alpha-quartz SiO2 ((0001) plane strained biaxially by -1.2%) was studied in DFT (PBEsol) (remark: doubtful), where its direction-averaged hole mass mh (harmonic mean) equals 3.313 m_e.

GeHfO4 in P-6m2, no. 187 was studied in LAK (remark: doubtful), where its direction-averaged hole mass mh (harmonic mean) equals 2.788 m_e.

Within DFT-LDA, Al3Ga2BN6 in Cm, no. 8 is found to have a direction-averaged hole mass mh (harmonic mean) of 0.698 m_e.

Within DFT (PBE), TaAlO4 in P-4m2, no. 115 (remark: doubtful) is found to have a direction-averaged hole mass mh (harmonic mean) of 1.019 m_e.

When NiBr2 (R-3m) is measured, the ordered moment is 2 μB (CdCl2 type, for Ni). NiBr2 in R-3m was studied in WC, where its direction-averaged hole mass mh (harmonic mean) equals 0.912 m_e and its largest atomic spin magnetic moment equals 1.384 μ_B.

Al2NP in P-6m2, no. 187 was studied in RPBE, where its direction-averaged hole mass mh (harmonic mean) equals 1.353 m_e.

Within BLYP, LiS in P6_3/mmc, no. 194 is found to have a direction-averaged hole mass mh (harmonic mean) of 1.099 m_e.

Within DFT (PBEsol), Na3AsSe3 in P2_13, no. 198 ((001) plane strained biaxially by +2.4%) (remark: doubtful) is found to have a direction-averaged hole mass mh (harmonic mean) of 2.031 m_e.